Computed values

With r2SCAN, we obtain for B_i diffusion in CuAu-I ordered In0.5Ga0.5As (P-4m2) (an ordered alloy, path: the lowest for long-range travel within one plane, charge +1) (remark: not checked against measurements) a minimum eigenvalue of ΔP_ij = P_ij(saddle) − ⟨P_ij(ground state)⟩, averaged over orientations, P being the elastic dipole tensor (positive for expansion) of -5.5 eV, a second-largest eigenvalue of the migration dipole tensor P_sad − ⟨P_gs⟩, ground state averaged over its orientations, positive sign for dilation of -0.7 eV and a highest principal value of the activation elastic dipole tensor (saddle point minus orientation-averaged ground state, positive for expansion) of 7.3 eV.
With r2SCAN, we obtain for a Ga atom (neighbours O at 1.83, 1.83, 1.88 and 1.89 Å; nearest metal Zn at 2.79 Å; 4.19 Å from the defect) at an O vacancy (charge +1; the missing O was bonded to 2 In and 1 Ga; nearest metals Ga at 1.6 Å, In at 2.5 Å, In at 2.6 Å, Zn at 2.9 Å and Ga at 2.9 Å) in amorphous In-Ga-Zn-O (In:Ga:Zn = 2:3:1) (remark: a learned potential made the glass; this form is never the stable one in HSE06) an integrated s spin density within the atom's PAW sphere of 0.006 electrons, a p spin population ρ_p inside the atom's PAW sphere of 0.006 electrons and a n_d↑ − n_d↓ in the atom's PAW sphere of 0.001 electrons.
Calculations on Sn_i diffusion in trigonal Ta2N (P-31m) with r2SCAN yield a QTAIM (Bader) net atomic charge of Sn at the saddle point of -0.55 e, a Sn magnetic moment at the saddle point of 0.0 μB, a relaxation volume at the saddle point of 23.5 Å³, a shortest Sn-Ta interatomic distance at the saddle point of 2.40 Å and a shortest Sn-N interatomic distance at the saddle point of 2.80 Å.
With transition-state theory on ωB97M-V//r2SCAN+rVV10, we obtain for Mo(CO)6 adsorbed on dehydrated amorphous SiO2 with 1.4 free OH groups per nm² and strained, exposed Si atoms (1.45 nm² surface unit cell, gas-phase pressure of 10 Pa) (remark: not checked against measurements; one patch of a glass that a learned potential made; the slab has a lower form) a log10(equilibrium coverage) of the molecularly adsorbed species at 250 °C, as a fraction of sites and with reactions neglected of -7.3.
With ωB97M-V//PBE0-D3(BJ), we obtain for the gas-phase reaction Ir(EtCp)(C2H4)2 + H2 → IrH(C2H4)2 + EtCpH (remark: not checked against measurements) an enthalpy of reaction at 298 K of 199.8 kJ mol⁻¹, a Δ_rG (298 K, 1 bar) of 175 kJ mol⁻¹, a Δ_rG (500 K, 1 bar) of 158 kJ mol⁻¹ and a Δ_rG (700 K, 1 bar) of 142 kJ mol⁻¹.
Calculations on orthorhombic YPdGe (Imm2) (crystal structure from r2SCAN, cell edges a, c, b in order of increasing length) with r2SCAN + spin-orbit coupling yield a ρ₀λ product along a (constant mean free path approximation) of 14.3 ×10⁻¹⁶ Ω m², a (ρ₀λ)_b, constant mean free path of 50.2 ×10⁻¹⁶ Ω m², a resistivity–mean free path product for transport along c, constant-λ approximation of 41.5 ×10⁻¹⁶ Ω m² and a ρλ (constant λ, from direction-averaged σ) of 26.4 ×10⁻¹⁶ Ω m².
Calculations on NH3-mediated Si–O bond hydrolysis in SiF3–OSi(OH)3 (SiO2 cluster model) in water (associative alternative to the lowest reaction path identified, at 1 M etchant with 3 more explicit waters) with PBE0-D3(BJ)/SMD//B3LYP-D4 (remark: this method missed its lab check) yield an effective activation Gibbs energy at 25 °C (maximum rise above the lowest preceding minimum, reactants included) of 71.0 kJ mol⁻¹.
Calculations on one Kr atom in amorphous Si4O5N2 network (most stable site in a single supercell, center 3.15 Å from the nearest unperturbed host atom, shortest guest–host distance d(Kr–O) = 3.20 Å) with rev-vdW-DF2 on r2SCAN+rVV10 geometries (remark: not checked against measurements; a learned potential made the glass) yield an energy of solution from the gas phase (negative if energetically favourable) of -0.22 eV.
Calculations on a single Ni atom adsorbed on Ti(0001) with RPBE (remark: the same calculation in r2SCAN+rVV10 missed its lab check on metal adatoms) yield an adsorption energy referenced to the isolated gas-phase atom (negative if bound) of -4.387 eV.
Calculations on the aqueous reaction Si(NH2)3-NHSiF3 + HF + H3O⁺ (Si–N cleavage, silicon nitride cluster model) (extra explicit H2O: 3, etchant: 1 mol/L, preassociated, mechanism: associative) with LC-ωPBE-D3(BJ)/SMD//B3LYP-D4 (remark: this method missed its lab check) yield a Gibbs energy of the Si–F bond-forming transition state TS4 referenced to infinitely separated reactants at 25 °C of -61.5 kJ mol⁻¹, a ΔG of adduct intermediate IM4 with respect to the separate reactants at 25 °C of -167.2 kJ mol⁻¹, a free energy at 25 °C of the 5th transition state, with 2 H transfers, taking the separated reactants as zero of -81.1 kJ mol⁻¹, a relative free energy ΔG of the adduct IM5 at 25 °C (separated reactants taken as zero) of -96.1 kJ mol⁻¹, a free energy of the sixth transition state (Si-N bond breaking) relative to the isolated reactants at 25 °C of -88.5 kJ mol⁻¹ and a relative Gibbs energy of the post-reaction complex (25 °C, separated reactants as zero) of -186.4 kJ mol⁻¹.
Calculations on the reaction Hf* + 4 F* → Hf vacancy + HfF4(g) at a top Hf atom (originally bonded to 6 F) on HfF4(100) surface (A = 1.52 nm² per surface cell) with RPBE//r2SCAN+rVV10 (remark: not checked against measurements) yield an E_des of the etch product of 0.81 eV.
With PBEsol, we obtain for oxygen-doped wurtzite Al0.75Sc0.25N (6.25% of the anion sites) with 2.08% compensating cation vacancies ((0001) layer biaxially strained by -3%, one Al35Sc12N45O3 quasirandom cell, no configurational averaging) (remark: the same calculation in r2SCAN+rVV10 missed its lab check) a square of the thickness-mode electromechanical coupling factor k_t of 6.1 %.
With ωB97M-V//ωB97X-D3(BJ), we obtain for the gas-phase fragmentation of precursor ion [Te(OH)]⁻ to product ion [OH]⁻ by neutral loss of Te (remark: not checked against measurements) a fragmentation energy at 0 K of 2.68 eV.
With transition-state theory on ωB97M(2)//ωB97M-V, we obtain for the gas-phase reaction SiH3Cl → SiH2 + HCl (remark: not checked against measurements; the saddle lies below the separated products) a log10 k_uni (s⁻¹) in the high-pressure limit at 200 °C of -20.4, a log10 k_uni (s⁻¹) in the high-pressure limit at 300 °C of -14.3 and a log10 k_uni (s⁻¹) in the high-pressure limit at 400 °C of -10.0.
With r2SCAN, we obtain for lanthanum-doped Hf0.5Zr0.5O2 in the polar Pca2_1 phase, La on 6.25% of cation sites with compensating V_O on 1.56% of O sites ((001) film, -1% biaxial strain, Hf15Zr15La2O63 SQS cell, homogeneous polarization switching via the tetragonal phase) (remark: not checked against measurements; the tetragonal structure is distorted) a polarization switching barrier of 59.9 meV per formula unit, an energy difference between the reversed and initial states at fixed dopant positions of 43.6 meV per formula unit and a P_s = ΔP/2 along the c axis of 47.8 μC/cm².
With HSE06, we obtain for a Mn_Si center in Si (global-minimum configuration found for each charge state) a donor level (0/+1) above E_v of 0.28 eV, a pressure coefficient of the (+1/0) transition level relative to the valence band maximum of -4 meV/GPa and a pressure coefficient of the depth of the (+1/0) charge transition level below the conduction band edge of -13 meV/GPa. Experimentally, Si (Fd-3m) has a defect level above the valence band of 0.39 eV (for Mn, substitutional Mn, single donor (0/+)).
With ωB97M(2)//PBE0-D3(BJ), we obtain for the gas-phase reaction VOCl3 + NH3 → VOCl2(NH2) + HCl (remark: not checked against measurements; the barrier from the reactants' complex may be much higher) a single-step enthalpy barrier at 298 K from separated reactants of 83.3 kJ mol⁻¹.
Calculations on the O–Pb pair (neutral atoms, isolated) (lowest electronic state found, head-on collision, vs. center-of-mass energy) with scalar-relativistic Hartree-Fock (remark: not checked against measurements) yield an apsis of the collision at 300 eV of 0.726 Å, an apsis of the collision at 1000 eV of 0.507 Å and an apsis of the collision at 3000 eV of 0.3409 Å.
With LC-ωPBE-D3(BJ)/SMD//B3LYP-D4, we obtain for the aqueous cleavage of the Si-O bond of SiF2-O in the ring SiF2O(SiH2O)2 (a cluster model of strained SiO2) by HF2⁻ (3 further explicit waters, etchant at 1 mol/L, an alternative to the lowest path found, associative path) (remark: this method missed its lab check) an effective activation Gibbs energy at 25 °C (maximum rise above the lowest preceding minimum, reactants included) of 25.8 kJ mol⁻¹.
Calculations on AlBrI2(ads) → AlI2(ads) + Br(ads) on Al-terminated γ-TiAl(110) with optB88-vdW//rev-vdW-DF2 (remark: this method puts whole depositions too far uphill) yield a reaction energy with each species adsorbed separately of 0.02 eV.
Calculations on V_Al-V_Ti divacancy in tetragonal Al3Ti (I4/mmm) (Strukturbericht D0_22) with r2SCAN (remark: not checked against measurements; uses lower magnetic states in which it wasn't relaxed) yield a ΔV_m for basal-plane hops of 1.3 Å³, a harmonic TST attempt frequency (Vineyard) for basal-plane hops of 20 THz and an unstable-mode frequency (magnitude) at the saddle point for a jump in the ab plane of 3.5 THz.
With ωB97M-V/C-PCM//B3LYP-D4, we obtain for H2O2-mediated Mo–O bond scission in the MoO3 model cluster MoO2(OH)-OMoO2OH in water without cleavage of the etchant's O–O bond (explicit solvation by 3 further H2O, 1 mol dm⁻³ etchant, mechanism in which the metal first coordinates the new ligand) (remark: this method missed its lab check; the change with temperature is unreliable; the metal has fewer neighbors than in many solids, so may react far more easily than its film; the metal may hold too few waters; ωB97M-V's barriers on metals are below measured ones; forms with a further bridge, which can be much lower, were left out) a log10 of the reaction rate per bond in 1/s from the Eyring equation at 80 °C with 1 M etchant of 2.9.
With transition-state theory on rev-vdW-DF2//r2SCAN+rVV10, we obtain for the reaction [C2H3O2]* + Ru(dmbd)(CO)3 → [C2H3O2]Ru(dmbd)(CO)2* + CO (Ru(dmbd)(CO)3 = tricarbonyl(2,3-dimethylbutadiene)ruthenium) at a full inhibitor layer of acetic acid (bound by AcOH → C2H3O2* + ½ H2; 7.6 per nm²) on bare Ru(0001) (1.57 nm² cell, gas at 10 Pa) (remark: not checked against measurements; an unconfirmed saddle; with estimated vibrations) an Arrhenius E_a of the reaction from the adsorbed state at 250 °C of 2.37 eV, a common logarithm of the forward reaction rate coefficient (per second, from the adsorbed state) at 250 °C of -11.1, a log10 of the reverse rate constant in s⁻¹ at 250 °C of 10.9 and a base-10 logarithm of the reactive sticking coefficient, 250 °C of -27.2.
Calculations on H loss from cyclic C(CCH3)CHCHCHCH* to cyclic C(CCH3)CCHCHCH* and adsorbed H on Si-terminated CoSi2(111) with harmonic transition-state theory on r2SCAN+rVV10//rev-vdW-DF2 (remark: the same calculation in rev-vdW-DF2 missed its lab check on barriers) yield a log10 k_f(200 °C) in s⁻¹ of 9.1, a log10 k_f(300 °C) in s⁻¹ of 9.9, a log10 k_f(400 °C) in s⁻¹ of 10.4 and a log10 of the reverse rate coefficient in s⁻¹ per surface site at 300 °C, for unit coverages of the reacting species of 8.7.